DFT results

crystal & case & theory & remark & result \\
\hline
hydroxylated monoclinic HfO2(-111) with terminal and bridging OH densities of 2.3 and 2.3 nm⁻² respectively & band of the antisymmetric deformation of CH3 bonded to Si (6 modes per cell) at the reacting site after the step O-H* + SiMe3Cl → O-SiMe3* + HCl, 1.3 nm² surface cell & r2SCAN+rVV10 & not checked against measurements; the product may have lower forms & absolute IR intensity A per cell (E-field perpendicular to the surface) 5.9 km/mol \\
bare Si(001)-2×1 & band of the wag of PH2 bonded to Si (one mode per cell) at the reacting site after the step PH3(g) → PH2* + H* (at the two atoms of one dimer (bare Si and bare Si)), 2.4 nm² surface cell & PBEsol & not checked against measurements; the product may have lower forms; rough, from few k-points & integrated IR absorption intensity per cell, summed over both in-plane polarisations 67 km/mol \\
hydroxylated α-Al2O3(0001) surface with 15.3 bridging OH groups per nm² & band of the antisymmetric N-C stretch of CH3 bonded to N (mixed with the bend of OH bonded to two Al; rock of CH3 bonded to N; one mode per cell) at the reacting site after the step O-H* + SiMe2(NMe2)2 → O-SiMe2(NMe2)* + HNMe2, 1.4 nm² surface cell & r2SCAN+rVV10 & not checked against measurements; the product may have lower forms & absolute IR intensity A per cell (E-field perpendicular to the surface) 0.2 km/mol \\
NH2-terminated α-cristobalite SiO2(101) (4.9 NH2/nm²) & band of the scissor of NH2 bonded to Si (4 modes per cell) at the reacting site after the step N-H* + HfCl4 → N-HfCl3* + HCl, 1.6 nm² surface cell & HSE06-D3(BJ) & not checked against measurements; one of several forms of this termination; the product may have lower forms & absolute IR intensity A per cell (E-field perpendicular to the surface) 110 km/mol \\
Ge(100)-(2×1) surface made up of H–Ge–Ge–OH dimers with all OH groups on one side of the row & band of the C-C stretch of CH3 bonded to C (mixed with the N-C stretch of CH3 bonded to N; rock of CH3 bonded to C; the lower in wavenumber of 2 such; one mode per cell) at the reacting site after the step O-H* + Hf(NEtMe)4 → O-Hf(NEtMe)3* + HNEtMe, 1.3 nm² surface cell & r2SCAN+rVV10 & not checked against measurements; this method's intensities are noisy on Si and Ge, and weak ones by twofold or more; the product may have lower forms & absolute IR intensity A per cell (E-field perpendicular to the surface) 4.8 km/mol \\
NH2/H-terminated AlN(10-10) (one NH2 on each surface Al, one H on each surface N) & band of the symmetric C-H stretch of CH3 bonded to N (one mode per cell) at the reacting site after the step N-H* + Hf(NEtMe)4 → N-Hf(NEtMe)3* + HNEtMe, 0.9 nm² surface cell & PBEsol & not checked against measurements; the product may have lower forms; rough, from few k-points & integrated IR absorption intensity per cell, summed over both in-plane polarisations 41 km/mol \\
amorphous Ta2O5 with 4.7 OH/nm² & band of the O-H stretch of OH bonded to two Ta (the higher in wavenumber of 2 such; one mode per cell), 1.3 nm² surface cell & rev-vdW-DF2 & not checked against measurements; one small patch, and a learned potential made the glass & absolute IR intensity A per cell (E-field perpendicular to the surface) 18 km/mol \\
β-Si3N4(0001) with surface densities of 6.0 nm⁻² for NH2 and 6.0 nm⁻² for NH & band of the scissor of NH2 bonded to Si (one mode per cell) at the reacting site after the step N-HfCl3* + NH3 → N-HfCl2(NH2)* + HCl (earlier: HfCl4 binds at N-H and loses Cl as HCl), 1.5 nm² surface cell & r2SCAN+rVV10 & not checked against measurements; the product may have lower forms & absolute IR intensity A per cell (E-field perpendicular to the surface) 23 km/mol \\
otherwise H-covered 3C-SiC(001)-2×1 & band of the C-C stretch of CH bonded to C and Si (one mode per cell) at the reacting site after the step C2H2(g) → C2H2* (at the two atoms of one dimer (bare Si and bare Si)), 1.5 nm² cell & PBEsol & not checked against measurements; the product may have lower forms & absolute IR intensity A per cell (E-field perpendicular to the surface) 0.2 km/mol \\
bare Mo(110) & band of the C-C stretch of CH3 bonded to C (mixed with the rock of CH3 bonded to C; skeletal bend at S bonded to C and three Mo; one mode per cell) at the reacting site after the step EtSH → SEt* + H* (EtSH dissociates at a bond to H), 1.1 nm² cell & rev-vdW-DF2 & not checked against measurements; the product may have lower forms & absolute IR intensity A per cell (E-field perpendicular to the surface) 0.8 km/mol \\
hydroxylated hexagonal La2O3(0001) with 10.0 × 10¹⁴ OH per cm² & band of the O-H stretch of weakly hydrogen-bonded OH bonded to three La (one mode per cell), 1.2 nm² surface cell & r2SCAN+rVV10 & not checked against measurements; one of several forms of this termination & absolute IR intensity A per cell (E-field perpendicular to the surface) 6.2 km/mol \\
GaN(0001), with NH2 on three in four of the top Ga atoms and NH3 on the rest & band of the antisymmetric N-H stretch of weakly hydrogen-bonded NH2 bonded to Ga (the lower in wavenumber of 2 such; 3 modes per cell), 1.0 nm² cell & r2SCAN+rVV10 & not checked against measurements; the slab has an unscreened polarization field & absolute IR intensity A per cell (E-field perpendicular to the surface) 0.0 km/mol \\
H/Si0.5Ge0.5(100)-(2×1) with two H per dimer (one on each atom) & band of the bend of GeH bonded to Ge and two Si (2 modes per cell) at the reacting site after the step Si-H* + HfCl4 → Si-HfCl3* + HCl, 1.2 nm² surface cell & r2SCAN+rVV10 & not checked against measurements; this method's intensities are noisy on Si and Ge, and weak ones by twofold or more; one random arrangement of the alloy; the product may have lower forms & absolute IR intensity A per cell (E-field perpendicular to the surface) 0.5 km/mol \\
pristine Ru(0001) slab & band of the in-plane vibration of H bonded to three Ru (the lower in wavenumber of 2 such; one mode per cell) at the reacting site after the step NH3 → NH2* + H* (NH3 dissociates at a bond to H), 1.0 nm² surface cell & r2SCAN+rVV10 & not checked against measurements; the product may have lower forms & absolute IR intensity A per cell (E-field perpendicular to the surface) 0.1 km/mol \\